Simulation summary

r²SCAN+rVV10 predicts that amorphous tantalum silicon titanium oxide (Ta0.72Si0.21Ti0.07O2.36) (remark: a learned potential made the glass) has a density (d) of 6.050 g/cm3, a Young's modulus of 83.6 GPa, an average cation coordination of 5.12, an average bond length of 1.888 Å and a formation energy of -3.02 eV/atom.
r²SCAN+rVV10 predicts that amorphous niobium tantalum tellurium oxide (Nb0.35Ta0.07Te0.58O2.21) (remark: a learned potential made the glass) has a density (d) of 5.382 g/cm3, a Young's modulus of 64.5 GPa, an average cation coordination of 4.73, an average bond length of 1.964 Å and a formation energy of -1.91 eV/atom.
r²SCAN+rVV10 gives amorphous tantalum lanthanum silicon oxide (Ta0.39La0.35Si0.26O2.02) (remark: a learned potential made the glass) a density (d) of 6.042 g/cm3, a Young's modulus of 77.3 GPa, an average cation coordination of 5.77, an average bond length of 2.147 Å and a formation energy of -3.29 eV/atom.
r²SCAN+rVV10 predicts that a-Se-As-Te-Ge (30 at.% As, 17 at.% Te and 6 at.% Ge, balance Se) (remark: a learned potential made the glass) has a density (d) of 4.667 g/cm3, a Young's modulus of 14.4 GPa, a mean coordination number of 2.44, an average bond length of 2.479 Å and a formation energy of -0.0297 eV/atom.
a learned potential predicts that amorphous La50Al40Si10 oxide has a mass per unit volume of 4.743 g/cm3, a number density of 67.53 atoms/nm³ and a mean coordination of the cations of 5.534.
r²SCAN+rVV10 gives amorphous aluminum magnesium silicon oxide (Al0.68Mg0.22Si0.1O1.44) (remark: a learned potential made the glass) a density (d) of 3.056 g/cm3, a Young's modulus of 137 GPa, an average cation coordination of 4.55, an average bond length of 1.843 Å and a formation energy of -3.15 eV/atom.
r²SCAN+rVV10 gives amorphous La75Al25 oxynitride with 47% N (remark: a learned potential made the glass) a density (d) of 5.698 g/cm3, a Young's modulus of 78.9 GPa, an average cation coordination of 5.36, an average bond length of 2.375 Å and a formation energy of -2.50 eV/atom.
a learned potential gives amorphous Si92Y8 oxide a mass per unit volume of 2.371 g/cm3, a number density of 65.70 atoms/nm³ and a mean coordination of the cations of 4.139.